Within r²SCAN+rVV10, a (11-20)-cut slab of B4 (wurtzite, P63mc) GaN with 10 cationic layers and vacuum on both sides (relaxed in-plane lattice parameters, as-cut surface areas, clean surfaces) (remark: not checked against measurements) is found to have a mean interplanar spacing of cation planes 1 and 2 over both film surfaces, indexed from each surface inwards of 1.330 Å, a mean interplanar spacing of cation planes 2 and 3 over both film surfaces, indexed from each surface inwards of 1.655 Å, a mean interplanar spacing of cation planes 3 and 4 over both film surfaces, indexed from each surface inwards of 1.569 Å, a mean interplanar spacing of cation planes 4 and 5 over both film surfaces, indexed from each surface inwards of 1.595 Å and a mean interplanar spacing of cation planes 5 and 6 over both film surfaces, indexed from each surface inwards of 1.585 Å.

An N atom (bonded to O of the surface) of reacted NF3 (split into NO (with O from the slab, with no bond to the surface) and 3 × F (on Ir)) on Ir(111)-(2×2) with 0.25 ML of O in fcc sites (adsorption density 0.98 nm⁻²) was studied in RPBE ΔSCF on r²SCAN+rVV10 geometries (remark: not checked against measurements; other products may be lower), where its XPS chemical shift of N 1s vs. N bonded to 3 F in NF3(g) (adsorbate-free surface work function added) equals -7.89 eV.

the gas-phase reaction Mo(OtBu)6 + H2O → Mo(OH)(OtBu)5 + tBuOH was studied in ωB97M(2)//PBE0-D3(BJ) (remark: not checked against measurements), where its enthalpy change of the reaction at 298 K equals -0.1 kJ/mol.

Within r²SCAN-D4//ωB97X-D3(BJ), the gas-phase oxidative addition Ir(MeCp) + CH4 → IrH(MeCp)(CH3) (remark: the same calculation in ωB97M-V missed its lab check on activation energies; a lower saddle may exist; one step's saddle wasn't found in DFT; strong spin-orbit coupling is left out) is found to have a ΔH_TS (298 K, singlet, step 2 of 2, vs. separated reactants) of -38.1 kJ/mol.

Within rev-vdW-DF2//r²SCAN+rVV10, the reaction O-[C6H11]* + HfCl4 → O-HfCl3* + [C6H11]Cl at a full inhibitor layer of 3-hexyne (bound by hexyne + H* → C6H11*; 2.7 per nm²), less one molecule per cell, on amorphous TiO2 with 4.1×10¹⁴ OH/cm² (1.46 nm² periodic slab model) (remark: not checked against measurements; one patch of a glass that a learned potential made) is found to have a reaction energy to the adsorbed products, relative to the separated reactants of -0.78 eV.

Within scalar-relativistic r²SCAN, the isolated neutral Li–Li diatomic system (lowest-lying state found, rV(r)/(Z_1Z_2) in atomic units) (remark: not checked against measurements) is found to have a screening function at an interatomic distance of 2 Å of -0.00131 and a screening function at an interatomic distance of 2.2 Å of -0.00789.

AlFI2 adsorbed on Al-terminated γ-TiAl(110) was studied in rev-vdW-DF2 (remark: some starts fell apart, so it may be short-lived), where its shortest adsorbate-to-substrate Al–Ti bond distance equals 2.68 Å, its d_min(Al_ads-Al_surf) equals 2.73 Å, its shortest adsorbate-to-substrate F–Al bond distance equals 1.88 Å, its shortest adsorbate-to-substrate I–Al bond distance equals 2.91 Å, its d_Al–F of the adsorbed species equals 1.86 Å and its longest intra-adsorbate Al-I bond length equals 2.70 Å.

the cleavage of the Ge–Ge bond in the Ge cluster model Ge(GeH3)F2-GeH3 by aqueous HF2⁻ (3 additional explicit water molecules, 1 M etchant, associative mechanism) was studied in ωB97M-V/C-PCM//B3LYP-D4 (remark: this method missed its lab check), where its complexation free energy at 25 °C (reactant complex minus separated reactants) equals 18.3 kJ/mol, its ΔG of the first intermediate (adduct) vs. separated reactants at 25 °C equals 13.0 kJ/mol, its Gibbs free energy of the second intermediate (bond cleaved, new group on the central atom) relative to the separated reactants at 25 °C equals 118.9 kJ/mol, its relative free energy of TS3 (2 H transfers, 25 °C, isolated reactants = 0) equals 118.9 kJ/mol and its ΔG_PC relative to isolated reactants (T = 25 °C) equals -14.5 kJ/mol.

Within HSE06 + Boltzmann transport with a constant mean free path, L12 Rh3V (r2SCAN-relaxed structure) (remark: not checked against measurements) is found to have a three-axis average of the transverse orbital MR at a field-mean free path product of 100 T nm of 0.44 %, a three-axis average of the transverse orbital MR at a field-mean free path product of 1000 T nm of 24 %, a relative resistivity change from orbital motion in a longitudinal magnetic field, averaged over three axes at Bℓ = 100 T nm of 0.056 % and a relative resistivity change from orbital motion in a longitudinal magnetic field, averaged over three axes at Bℓ = 1000 T nm of 1.4 %.

Within DFT (r2SCAN), the (01-12) surface of SiC in P63mc (4H polytype, 16.5 Å slab, relaxed in the 1×1 cell, a cut that shares one atomic plane's atoms between the two sides, with C outermost on both sides, on one of the slab's two faces, for the Si atom 1.01 Å below the outermost atom) (remark: may depend on the slab's thickness) is found to have a nearest-neighbor Si–C distance (smaller of 2 distinct values) of 1.872 Å, a nearest-neighbor Si–C distance (larger of 2 distinct values) of 1.893 Å, an atomic magnetic moment (the lower of its 2 distinct values) of 0.00 μB and an atomic magnetic moment (the higher of its 2 distinct values) of 0.27 μB.

rutile-phase TiO2 with 1 substitutional Sn on the Ti sublattice per 8-formula-unit supercell ((110) film, +2% epitaxial strain, Cm phase) was studied in DFT-PBEsol (remark: not checked against measurements), where its strain energy with respect to the stress-free structure equals 28.2 meV per formula unit and its mean in-plane stress (positive for tension) equals 6.4 GPa.

a single gallium atom substituted into the palladium lattice 3.9 Å beneath the (100) face was studied in rev-vdW-DF2 (remark: this method missed its lab check on pure metals), where its E_form(Ga_Pd) with respect to GaH3(g) − 3/2 H2(g) and solid Pd equals -3.59 eV.

Within harmonic transition-state theory on RPBE//rev-vdW-DF2, Al(CH3)2Cl2* + RhCl2* → Al(CH3)Cl2* + Rh(CH3)Cl2* on RhAl(110) (Al/Rh termination) (remark: a lower path, on which other bonds change too, may exist) is found to have a lg(k_f/s⁻¹) at 200 °C, site-normalised, unit coverages of -0.8, a lg(k_f/s⁻¹) at 300 °C, site-normalised, unit coverages of 1.4, a lg(k_f/s⁻¹) at 400 °C, site-normalised, unit coverages of 3.0 and a common logarithm of the rate constant of the back reaction in s⁻¹ per site, at 300 °C and unit coverages of 0.7.

the gas-phase reaction AsCl2(OEt) → AsCl2 + OEt was studied in ωB97M-V//PBE0-D3(BJ) (remark: not checked against measurements), where its BDE at 298 K equals 304.4 kJ/mol, its free energy change ΔG for the reaction at 298 K, 1 bar equals 248 kJ/mol, its free energy change ΔG for the reaction at 500 K, 1 bar equals 208 kJ/mol and its free energy change ΔG for the reaction at 700 K, 1 bar equals 169 kJ/mol.

Within transition-state theory with Eckart tunneling on PW6B95-D3(BJ)//ωB97X-D3(BJ), the exchange reaction InCl3(g) + Al(C2H5)3(g) → In(C2H5)Cl2(g) + Al(C2H5)2Cl(g) (remark: not checked against measurements; in ωB97M-V at 300 °C it's limited by collisions, so only an upper bound; part of the path wasn't followed, so the barrier may be higher; overstated, as the saddle lies below the reactants) is found to have a common logarithm of the high-pressure limiting rate coefficient in cm³ molecule⁻¹ s⁻¹ at 100 °C of -9.6, a common logarithm of the high-pressure limiting rate coefficient in cm³ molecule⁻¹ s⁻¹ at 200 °C of -9.5, a common logarithm of the high-pressure limiting rate coefficient in cm³ molecule⁻¹ s⁻¹ at 300 °C of -9.5 and a common logarithm of the high-pressure limiting rate coefficient in cm³ molecule⁻¹ s⁻¹ at 400 °C of -9.5.

Within rev-vdW-DF2//r²SCAN+rVV10, Mo(CO)6 adsorbed on a full inhibitor layer of ethanol (bound by EtOH → C2H5O* + ½ H2; 6.7 per nm²), less one molecule per cell, on W(110) (clean surface) (1.48 nm² periodic slab model) (remark: not checked against measurements; the reference layer relaxed to a lower form) is found to have an adsorption energy for molecular (undissociated) adsorption, negative if favorable of -0.26 eV.

Within ωB97M-V/SMD//B3LYP-D4, the first activated complex in the rupture of the Si–N linkage of Si(OH)3-N(SiH3)2 (cluster representing silicon nitride) by H2O with the participation of H3PO4 in the aqueous phase (3 further explicit waters, etchant at 1 mol/L, associative path; at this point: Si-O forms) is found to have a Wiberg index of the scissile Si–N bond to the leaving group of 0.52, an intrinsic atomic orbital (IAO) charge on the Si center of 1.88 e, a leaving-nitrogen IAO charge of -1.10 e and a Si-O WBO (bond being formed) of 0.08.

One NO molecule in F-doped silicon oxide (SiOF) with 7 at.% F (amorphous Si36F8O68 model) (site of lowest insertion energy in one supercell, nearest atom of the unperturbed glass 2.82 Å from its center, tightest contact O–F 2.89 Å, thermal motion neglected) was studied in r²SCAN+rVV10 (remark: the glass is a bond-switching model; the search can miss sites where the gas takes an electron or reacts), where its highest harmonic eigenfrequency of the guest with the glass immobilised equals 2000 1/cm, its harmonic wavenumber ν̃ of the 2nd highest guest mode in a rigid glass matrix equals 130 1/cm, its 3rd highest guest harmonic frequency in the frozen-host approximation equals 90 1/cm, its 4th highest harmonic frequency of the guest (host atoms fixed) equals 80 1/cm and its 5th highest harmonic frequency of the guest (host atoms fixed) equals 50 1/cm.

Within HSE06-D3(BJ)//r²SCAN+rVV10 with a CCSD(T) cluster correction, the etch step (*Si)3Si• + BCl3(g) → (*Si)3SiCl + BCl2(g) (the dangling bond taking Cl from BCl3) on Si(111), with one H on each top Si atom (1.15 nm² cell) (remark: this method missed its lab check on barriers; semilocal DFT tends to lower or remove radicals' barriers) is found to have an E_TS (relative to separated reactants) of 0.81 eV and a backward barrier from the surface-bound products of 0.26 eV.

an Al vacancy at the 180° domain wall on (10-10) in wurtzite AlN (zigzag-type IDB*, defect charge state -3, defect coverage of one per 185 Å² of wall, planar wall displacement) was studied in HSE06 on r²SCAN+rVV10 geometries (remark: not checked against measurements; uncorrected for its images' field, which can attract the wall), where its barrier to the wall stepping through the defect in the more favourable direction equals 4.024 eV, its barrier to the wall stepping through the defect in the less favorable direction equals 5.061 eV, its overall energy barrier for the domain wall to pass the defect, easier direction equals 6.646 eV and its maximum cumulative energy rise as the domain wall passes the defect, harder direction equals 6.652 eV.

Within ωB97M-V//ωB97X-D3(BJ), the gas-phase dissociation BMe3(PH3) → BMe3 + PH3 (remark: not checked against measurements) is found to have an energy required to break the bond at T = 0 K of -0.02 eV.

Within r²SCAN+rVV10//rev-vdW-DF2, the reaction P2* → 2 P* on Al-terminated θ-CuAl2(001) (remark: the same calculation in rev-vdW-DF2 missed its lab check; the surface itself rearranges) is found to have a reaction barrier measured from the adsorbed reactant of 0.07 eV.

Within ωB97X-D3(BJ), gaseous BH(CO) (name: carbonylhydridoboron) is found to have a distance between the boron and hydrogen atoms of 1.170 Å, a distance between the boron and carbon atoms of 1.395 Å and a C–B–H angle of 180 °.

Nitrogen at the oxygen position in quartz (O2Si) in P3_221, no. 154 (C1-symmetric defect with net charge 0) was studied in HSE06 at r²SCAN's lattice, where its mean separation of the defect's nitrogen atom from 2 neighbouring silicon atoms equals 1.704 Å.